DFT results

* the reaction SiO* → O* + Si* on Ru(0001) precovered with 15.7 Si per nm², 1.02 nm² cell: harmonic transition-state theory on optB88-vdW//rev-vdW-DF2 (remark: the same calculation in rev-vdW-DF2 missed its lab check on clean surfaces' barriers; the layer is metastable; a lower path, on which other bonds change too, may exist; no saddle was found on the path) log10 of the rate constant of the forward reaction in s⁻¹ at 200 °C 4.1, log10 of the rate constant of the forward reaction in s⁻¹ at 300 °C 5.8, log10 of the rate constant of the forward reaction in s⁻¹ at 400 °C 7.1, log10 of the site-normalized backward rate constant in s⁻¹ at unit coverages, 300 °C 8.1, log10 of the reactive sticking coefficient at 300 °C 0.0
* the reaction acac* + NH3* → Hacac* + NH2* on Mo(111), Hacac: acetylacetone (enol), acac: acetylacetonate: harmonic transition-state theory on r²SCAN+rVV10//rev-vdW-DF2 (remark: the same calculation in rev-vdW-DF2 missed its lab check on barriers) log10 of the forward rate constant in s⁻¹ at 200 °C, per site at unit coverages 1.2, log10 of the forward rate constant in s⁻¹ at 300 °C, per site at unit coverages 3.0, log10 of the forward rate constant in s⁻¹ at 400 °C, per site at unit coverages 4.3, log10 of the site-normalized backward rate constant in s⁻¹ at unit coverages, 300 °C 6.9
* the reaction MoF5* + SiH3* → MoF4* + SiH3F* on Si-terminated hexagonal MoSi2(10-11): harmonic transition-state theory on rev-vdW-DF2 (remark: this method missed its lab check on barriers; the surface itself rearranges; the barrier may be too low, as DFT didn't follow the whole path) log10 of the forward rate constant in s⁻¹ at 200 °C, per site at unit coverages 2.2, log10 of the forward rate constant in s⁻¹ at 300 °C, per site at unit coverages 4.2, log10 of the forward rate constant in s⁻¹ at 400 °C, per site at unit coverages 5.6, log10 of the site-normalized backward rate constant in s⁻¹ at unit coverages, 300 °C 3.4
* the reaction MoO2Br2* → MoOBr2* + O* on Mo/N-terminated β-Mo2N(001): harmonic transition-state theory on RPBE//rev-vdW-DF2 (remark: it probably has a faster way to split; further bonds break past the saddle) log10 of the rate constant of the forward reaction in s⁻¹ at 200 °C -3.4, log10 of the rate constant of the forward reaction in s⁻¹ at 300 °C -0.4, log10 of the rate constant of the forward reaction in s⁻¹ at 400 °C 1.7, log10 of the site-normalized backward rate constant in s⁻¹ at unit coverages, 300 °C 10.4, log10 of the reactive sticking coefficient at 300 °C 0.0
* the reaction CH3CH2C(O)CHCCHCH* → CH3CH2C(O)CHCCHC* + H* on Ir(211): harmonic transition-state theory on r²SCAN+rVV10//rev-vdW-DF2 (remark: the same calculation in rev-vdW-DF2 missed its lab check on barriers) log10 of the rate constant of the forward reaction in s⁻¹ at 200 °C 6.3, log10 of the rate constant of the forward reaction in s⁻¹ at 300 °C 7.5, log10 of the rate constant of the forward reaction in s⁻¹ at 400 °C 8.4, log10 of the site-normalized backward rate constant in s⁻¹ at unit coverages, 300 °C 3.1
* reaction Rh(acac)(CO)2* → Rh(acac)(CO)* + CO* on Rh(111), acac: acetylacetonate: harmonic transition-state theory on rev-vdW-DF2 (remark: this method missed its lab check on barriers) log10 of the rate constant of the forward reaction in s⁻¹ at 200 °C 10.6, log10 of the rate constant of the forward reaction in s⁻¹ at 300 °C 11.0, log10 of the rate constant of the forward reaction in s⁻¹ at 400 °C 11.3, log10 of the site-normalized backward rate constant in s⁻¹ at unit coverages, 300 °C 9.7, log10 of the reactive sticking coefficient at 300 °C 0.0
* decomposition of chemisorbed or physisorbed AlH$_2$(CH$_2$CHCH$_2$) to surface-bound AlH(CH$_2$CHCH$_2$) and H on Al/Co-terminated CoAl(110): harmonic transition-state theory on rev-vdW-DF2 (remark: this method missed its lab check on barriers) log10 of the rate constant of the forward reaction in s⁻¹ at 200 °C 13.0, log10 of the rate constant of the forward reaction in s⁻¹ at 300 °C 13.1, log10 of the rate constant of the forward reaction in s⁻¹ at 400 °C 13.1, log10 of the site-normalized backward rate constant in s⁻¹ at unit coverages, 300 °C 12.5, log10 of the reactive sticking coefficient at 300 °C 0.0
* HI_ads + O_ads -> OH_ads + I_ads on t-WSi$_2$(112) (Si-terminated): harmonic transition-state theory on optB88-vdW//rev-vdW-DF2 (remark: the same calculation in rev-vdW-DF2 missed its lab check on barriers; the surface itself rearranges) log10 of the forward rate constant in s⁻¹ at 200 °C, per site at unit coverages 12.2, log10 of the forward rate constant in s⁻¹ at 300 °C, per site at unit coverages 12.1, log10 of the forward rate constant in s⁻¹ at 400 °C, per site at unit coverages 12.1, log10 of the site-normalized backward rate constant in s⁻¹ at unit coverages, 300 °C -1.6
* reaction H2* → 2 H* on Al/Sc-terminated Al3Sc(111) precovered with 13.8 Al per nm², slab cell with a surface area of 1.16 nm²: harmonic transition-state theory on optB88-vdW//rev-vdW-DF2 (remark: the same calculation in rev-vdW-DF2 missed its lab check on clean surfaces' barriers; only an estimate, as no saddle converged) log10 of the rate constant of the forward reaction in s⁻¹ at 200 °C 2.8, log10 of the rate constant of the forward reaction in s⁻¹ at 300 °C 3.9, log10 of the rate constant of the forward reaction in s⁻¹ at 400 °C 4.7, log10 of the site-normalized backward rate constant in s⁻¹ at unit coverages, 300 °C 8.2, log10 of the reactive sticking coefficient at 300 °C -7.0
* reaction Ni(dmap)2* → Ni(CH3N(CH3)CH2C(CH3)O)(dmap)* + H* on Al/Ni-terminated NiAl(110), dmap: 1-dimethylamino-2-propoxide: harmonic transition-state theory on rev-vdW-DF2 (remark: this method missed its lab check on barriers) log10 of the rate constant of the forward reaction in s⁻¹ at 200 °C 0.3, log10 of the rate constant of the forward reaction in s⁻¹ at 300 °C 2.5, log10 of the rate constant of the forward reaction in s⁻¹ at 400 °C 4.0, log10 of the site-normalized backward rate constant in s⁻¹ at unit coverages, 300 °C -3.0, log10 of the reactive sticking coefficient at 300 °C 0.0
* the reaction Ti(CH3CH(CH3)O)* → Ti(CH3C(CH3)O)* + H* on Al-terminated γ-TiAl(110): harmonic transition-state theory on RPBE//rev-vdW-DF2 (remark: the barrier may be too low, as DFT didn't follow the whole path) log10 of the rate constant of the forward reaction in s⁻¹ at 200 °C 4.4, log10 of the rate constant of the forward reaction in s⁻¹ at 300 °C 5.9, log10 of the rate constant of the forward reaction in s⁻¹ at 400 °C 6.9
* reaction Al(C2H5)(acac)* → Al(acac)* + C2H5* on Al-terminated θ-CuAl2(001), acac: acetylacetonate: harmonic transition-state theory on r²SCAN+rVV10//rev-vdW-DF2 (remark: the same calculation in rev-vdW-DF2 missed its lab check on barriers) log10 of the rate constant of the forward reaction in s⁻¹ at 200 °C -0.7, log10 of the rate constant of the forward reaction in s⁻¹ at 300 °C 1.7, log10 of the rate constant of the forward reaction in s⁻¹ at 400 °C 3.4